DFT results

According to phonons alone in r²SCAN, at 300 K, C3TiZr2 (space group P-3m1) has a mean free path of electrons at 300 K in r2SCAN, with any correction for spin-orbit coupling of 18.4 nm and a phonon-limited resistivity at 300 K of 17.46 μΩ cm.
At the phonons alone in r²SCAN, at 300 K level, YPd2In (space group Fm-3m) shows a mean free path of electrons at 300 K in r2SCAN, with any correction for spin-orbit coupling of 5.2 nm and a phonon-limited resistivity at 300 K of 22.36 μΩ cm.
At the the Boltzmann equation for a metal (on r²SCAN's electron-phonon coupling, with PBEsol's spin-orbit correction) level, Hf2N3Zr2 (space group C2/m) shows a mean free path of electrons at 300 K in r2SCAN, with any correction for spin-orbit coupling of 5.0 nm, a phonon-limited resistivity at 300 K in r2SCAN, with any correction for spin-orbit coupling of 33.37 μΩ cm, a resistivity at 300 K of a square wire 8 nm wide in r2SCAN, with any correction for spin-orbit coupling of 38.2 μΩ cm, a Drude lifetime of the electrons at 300 K in r2SCAN, with any correction for spin-orbit coupling of 8.9 fs, a ratio of the highest to the lowest resistivity by direction of 1.62 and a phonon-limited resistivity at 300 K along the best direction of 25.68 μΩ cm.
At the the Boltzmann equation for a metal (on r²SCAN's electron-phonon coupling, with PBEsol's spin-orbit correction) level, Pt7Sb (space group Fm-3m) shows a mean free path of electrons at 300 K in r2SCAN, with any correction for spin-orbit coupling of 2.6 nm, a phonon-limited resistivity at 300 K in r2SCAN, with any correction for spin-orbit coupling of 70.98 μΩ cm, a resistivity at 300 K of a square wire 8 nm wide in r2SCAN, with any correction for spin-orbit coupling of 83.4 μΩ cm, a Drude lifetime of the electrons at 300 K of 6.92 fs, a ratio of the highest to the lowest resistivity by direction in r2SCAN, with any correction for spin-orbit coupling of 1.00 and a phonon-limited resistivity at 300 K along the best direction in r2SCAN, with any correction for spin-orbit coupling of 70.98 μΩ cm.
At the phonons alone in r²SCAN, at 300 K level, Sc6S5 (space group C2/m) shows a mean free path of electrons at 300 K in r2SCAN, with any correction for spin-orbit coupling of 5.0 nm and a phonon-limited resistivity at 300 K in r2SCAN, with any correction for spin-orbit coupling of 63.84 μΩ cm.
At the phonons alone in r²SCAN, at 300 K level, FeB-type SiTi (space group Pnma) shows a mean free path of electrons at 300 K in r2SCAN, with any correction for spin-orbit coupling of 15.9 nm and a phonon-limited resistivity at 300 K in r2SCAN, with any correction for spin-orbit coupling of 20.87 μΩ cm.
At the the Boltzmann equation for a metal (on r²SCAN's electron-phonon coupling, with PBEsol's spin-orbit correction) level, GaHf3N2 (space group P63/mmc) shows a mean free path of electrons at 300 K in r2SCAN, with any correction for spin-orbit coupling of 3.7 nm, a phonon-limited resistivity at 300 K of 60.66 μΩ cm, a resistivity at 300 K of a square wire 8 nm wide in r2SCAN, with any correction for spin-orbit coupling of 75.7 μΩ cm, a Drude lifetime of the electrons at 300 K in r2SCAN, with any correction for spin-orbit coupling of 8.9 fs, a ratio of the highest to the lowest resistivity by direction in r2SCAN, with any correction for spin-orbit coupling of 1.10 and a phonon-limited resistivity at 300 K along the best direction in r2SCAN, with any correction for spin-orbit coupling of 58.80 μΩ cm.
At the phonons alone in r²SCAN, at 300 K level, Cd3InO4 (space group I-42m) shows a mean free path of electrons at 300 K in r2SCAN, with any correction for spin-orbit coupling of 19.1 nm and a phonon-limited resistivity at 300 K of 17.58 μΩ cm.
According to phonons alone in r²SCAN, at 300 K, Ba2Nb5O9 (space group P4/mmm) has a mean free path of electrons at 300 K in r2SCAN, with any correction for spin-orbit coupling of 14.1 nm and a phonon-limited resistivity at 300 K in r2SCAN, with any correction for spin-orbit coupling of 23.87 μΩ cm.
At the phonons alone in r²SCAN, at 300 K level, BaCuGa (space group P213) shows a mean free path of electrons at 300 K in r2SCAN, with any correction for spin-orbit coupling of 10.2 nm and a phonon-limited resistivity at 300 K in r2SCAN, with any correction for spin-orbit coupling of 70.90 μΩ cm.
At the the Boltzmann equation for a metal (on r²SCAN's electron-phonon coupling, with PBEsol's spin-orbit correction) level, Sc4Th (space group Cmmm) shows a mean free path of electrons at 300 K in r2SCAN, with any correction for spin-orbit coupling of 1.8 nm, a phonon-limited resistivity at 300 K in r2SCAN, with any correction for spin-orbit coupling of 102.63 μΩ cm, a resistivity at 300 K of a square wire 8 nm wide in r2SCAN, with any correction for spin-orbit coupling of 77.3 μΩ cm, a Drude lifetime of the electrons at 300 K in r2SCAN, with any correction for spin-orbit coupling of 5.7 fs, a ratio of the highest to the lowest resistivity by direction in r2SCAN, with any correction for spin-orbit coupling of 2.75 and a phonon-limited resistivity at 300 K along the best direction in r2SCAN, with any correction for spin-orbit coupling of 69.12 μΩ cm.
According to phonons alone in r²SCAN, at 300 K, MgMoSc (space group P4/nmm) has a mean free path of electrons at 300 K in r2SCAN, with any correction for spin-orbit coupling of 7.8 nm and a phonon-limited resistivity at 300 K of 21.62 μΩ cm.